Computed values

| Formula | System | Functional | Remark | N_broken, slab bonds still broken between remaining atoms after relaxing | Newly formed bond count in the slab among the atoms that remain, after relaxation |
|---|---|---|---|---|---|
| NH2/NH-bearing β-Si3N4(0001) (6.0 and 6.0 per nm² respectively) after 6.0 exchanges per nm² of NH2 for Cl | one impact of a neutral 25 eV Ar atom, incident along the normal, on a line that passes 0.08 Å from H 0.7 Å above the top and 0.49 Å from N 0.1 Å below the top, slab at 0 K | r2SCAN molecular dynamics | not checked against measurements; one trajectory, not a mean | 1 | 1 |
| m-HfO2(-111) fluorinated to 18.3 F atoms/nm² | one impact of a neutral 25 eV Xe atom, incident along the normal, aimed at a point 0.1 Å from the highest Hf atom, on a line that passes 0.54 Å from F 1.8 Å above the top and 0.10 Å from Hf at the top, slab at 0 K | r2SCAN molecular dynamics | not checked against measurements; one trajectory, not a mean | 6 | 5 |